At the DFT (PBEsol) level, the (100) surface of NiFe in C2/m (8.1 Å film) shows a near-Fermi-level density of states (DOS, window half-width ≈ 0.2 eV) of 1.000 states/eV per atom, an electron spin polarization in an energy window around EF of -65.30 % and a highest spin moment of any atom of 2.734 Bohr magnetons.
At the HSE06 hybrid DFT level, Na2BrF in P4/mmm, #123 shows a calculated band gap of 5.92 eV.
At the DFT (PBEsol) level, a (1 0 0)-oriented surface of Cs3BrI2 in Cmmm, #65 (9.4 Å film) shows an average nearest-neighbour interatomic distance of 3.762 Å, a geometric slab thickness excluding atomic radii of 6.365 Å and a minimum nearest-neighbour distance of 3.704 Å.
According to PBE0@PBE, AlGaIn4N6 in Cm, #8 has a calculated band gap of 2.25 eV.
At the vdW-DF-cx level, a (1 0 0)-oriented surface of Ga3Zr in I4/mmm, #139 (7.7 Å film) shows a near-Fermi-level density of states (DOS, window half-width ≈ 0.2 eV) of 0.663 states/eV per atom.
At the revTPSS level, a (110) surface slab of BaTe (about 10 Å thick, with Cd for the outermost Ba) shows a calculated smallest direct gap of 0.484 eV.
At the optB88-vdW level, the (100) surface of CoNiCu in Imm2 (4.9 Å film) shows a near-Fermi-level density of states (DOS, window half-width ≈ 0.2 eV) of 1.349 states/eV per atom, an electron spin polarization in an energy window around EF of -76.07 % and a highest spin moment of any atom of 1.809 Bohr magnetons.
According to r2SCAN+D3(BJ), a sheet of W3S3TeSe2 in Cm (2 layers) has a cleavage energy of 0.54 J/m².
According to DFT (PBE), a (1 0 0)-oriented surface of LaGeSn in I-4m2, #119 (8.7 Å film) has a near-Fermi-level density of states (DOS, window half-width ≈ 0.2 eV) of 0.412 states/eV per atom.
At the DFT (PBEsol) level, a (10-10)-oriented surface of CrF3 in R-3c, #167 (4.3 Å film) shows a highest spin moment of any atom of 2.355 Bohr magnetons.
At the DFT (PBEsol) level, a neutral Ge monovacancy (V_Ge) (4-fold site) in ordered Ge2Sn0.5Si0.5N4 in R3m, #160 (28-atom cell, from the pure elements) shows a defect formation energy of 8.26 eV.
According to DFT (PBE), a (001) surface slab of ScN (about 11 Å thick, with Al for the outermost Sc) has a VBM depth below vacuum of 5.35 eV.